First-principles data

Calculations on tetragonal Na2InAlTe4 in I-4, no. 82 with r2SCAN+rVV10 yield a density of 4.14 g/cc, an energy relative to competing phases of 14 meV atom⁻¹ and a cohesive energy of 3.09 eV atom⁻¹.

With r2SCAN+rVV10, we obtain for monoclinic Cd4InGaAs2S4 in Cm, no. 8 a G-modulus of 22 GPa and a Young's modulus E of 59 GPa.

With r2SCAN meta-GGA, we obtain for hexagonal lithium calcium phosphate (LiCaPO4) in P63, no. 173 a formation enthalpy of -2.92 eV atom⁻¹.

With r2SCAN meta-GGA, we obtain for the (100) surface of Tc5Si3 in I4/mcm a γ_surf of 2.32 J/m2.

With r2SCAN+rVV10, we obtain for tetragonal Bi4S5 in I4/m, no. 87 a formation enthalpy of -0.26 eV atom⁻¹.

With r2SCAN meta-GGA, we obtain for tetragonal Li5Sn2Bi in P4/nmm, no. 129 a G-modulus of 20 GPa and a Young's modulus E of 50 GPa.

With r2SCAN meta-GGA, we obtain for Pd6Au2O9 in P-1 a net magnetization of 0.00 μB/atom.

Calculations on orthorhombic MgFeAlO4 in Imma, no. 74 with r2SCAN+U yield a compression modulus of 196 GPa.

With r2SCAN+U, we obtain for MgFe2F6 in Pnnm (temperature: 300) a four-phonon scattering fraction for heat-carrying modes at 300 K from the Boltzmann transport equation with r2SCAN+U of 12.5 % and a phonon mean free path at 50% cumulative lattice thermal conductivity at 300 K (BTE, r2SCAN+U) of 7.6 nm.

Calculations on a (010)-oriented surface of orthorhombic Al3Si2 in Pmma, no. 51 with DFT (PBEsol) yield a γ_surf of 1.10 J/m2.

Calculations on trigonal Ge3W4S11 in P-3, no. 147 (start: r²SCAN, carriers: holes) with G0W0@r2SCAN (remark: or more) yield a maximum directional hole effective mass (G₀W₀) of 50 m_0.

With r2SCAN meta-GGA, we obtain for a (10-11)-oriented surface of rhombohedral Ba2PbSbO6 in R-3, no. 148 a vacuum work function of 3.51 eV.